First-principles data

hexagonal SnRuMg<sub>2</sub> [No. 194] by r2SCAN -> reflectance at a wavelength of 450 nm 35 %, reflectance at a wavelength of 550 nm 46 %, reflectance at a wavelength of 633 nm 50 %, reflectance at a wavelength of 650 nm 51 %
tetragonal Ag<sub>2</sub>GdSi<sub>2</sub> [No. 139] by r2SCAN -> reflectance at a wavelength of 450 nm 45 %, reflectance at a wavelength of 550 nm 49 %, reflectance at a wavelength of 633 nm 48 %, reflectance at a wavelength of 650 nm 47 %
rhombohedral Au<sub>4</sub>PtLa [No. 160] by r2SCAN -> reflectance at a wavelength of 450 nm 53 %, reflectance at a wavelength of 550 nm 50 %, reflectance at a wavelength of 633 nm 56 %, reflectance at a wavelength of 650 nm 57 %
Ba2GaSi3 [Fmmm] by r2SCAN -> reflectance at a wavelength of 450 nm 38 %, reflectance at a wavelength of 550 nm 29 %, reflectance at a wavelength of 633 nm 28 %, reflectance at a wavelength of 650 nm 27 %
tetragonal NbHfBa<sub>2</sub>N<sub>4</sub> [No. 99] by r2SCAN -> reflectance at a wavelength of 450 nm 20 %, reflectance at a wavelength of 550 nm 14 %, reflectance at a wavelength of 633 nm 12 %, reflectance at a wavelength of 650 nm 11 %
Cu2HgSnTe4 [I-42m] by r2SCAN+rVV10 -> reflectance at a wavelength of 450 nm 34 %, reflectance at a wavelength of 550 nm 33 %, reflectance at a wavelength of 633 nm 34 %, reflectance at a wavelength of 650 nm 34 %
rhombohedral ZnPuPN [No. 166] by r2SCAN -> reflectance at a wavelength of 450 nm 30 %, reflectance at a wavelength of 550 nm 29 %, reflectance at a wavelength of 633 nm 31 %, reflectance at a wavelength of 650 nm 32 %
tetragonal Bi<sub>2</sub>LaO<sub>4</sub>Se [No. 123] by r2SCAN -> reflectance at a wavelength of 450 nm 19 %, reflectance at a wavelength of 550 nm 17 %, reflectance at a wavelength of 633 nm 15 %, reflectance at a wavelength of 650 nm 14 %
rhombohedral InZn<sub>16</sub>Zr<sub>2</sub> [No. 160] by r2SCAN -> reflectance at a wavelength of 450 nm 60 %, reflectance at a wavelength of 550 nm 55 %, reflectance at a wavelength of 633 nm 57 %, reflectance at a wavelength of 650 nm 57 %
rhombohedral GaPd<sub>2</sub>Ca [No. 166] by r2SCAN -> reflectance at a wavelength of 450 nm 52 %, reflectance at a wavelength of 550 nm 48 %, reflectance at a wavelength of 633 nm 50 %, reflectance at a wavelength of 650 nm 54 %
tetragonal PtCrV<sub>2</sub>N [No. 123] by r2SCAN -> reflectance at a wavelength of 450 nm 50 %, reflectance at a wavelength of 550 nm 56 %, reflectance at a wavelength of 633 nm 58 %, reflectance at a wavelength of 650 nm 58 %
Cu2GeSiTe4 [Fmm2] by r2SCAN+rVV10 -> reflectance at a wavelength of 450 nm 41 %, reflectance at a wavelength of 550 nm 37 %, reflectance at a wavelength of 633 nm 36 %, reflectance at a wavelength of 650 nm 36 %
hexagonal Ag<sub>5</sub>Mg [No. 189] by r2SCAN -> reflectance at a wavelength of 450 nm 88 %, reflectance at a wavelength of 550 nm 91 %, reflectance at a wavelength of 633 nm 91 %, reflectance at a wavelength of 650 nm 91 %
monoclinic Al<sub>2</sub>InPd<sub>8</sub> [No. 12] by r2SCAN -> reflectance at a wavelength of 450 nm 54 %, reflectance at a wavelength of 550 nm 58 %, reflectance at a wavelength of 633 nm 61 %, reflectance at a wavelength of 650 nm 62 %
Zr2Ir5Sn [Pbam] by r2SCAN -> reflectance at a wavelength of 450 nm 57 %, reflectance at a wavelength of 550 nm 56 %, reflectance at a wavelength of 633 nm 54 %, reflectance at a wavelength of 650 nm 53 %
orthorhombic Ge<sub>4</sub>SbTe<sub>5</sub> [No. 71] by r2SCAN+rVV10 -> reflectance at a wavelength of 450 nm 82 %, reflectance at a wavelength of 550 nm 80 %, reflectance at a wavelength of 633 nm 81 %, reflectance at a wavelength of 650 nm 81 %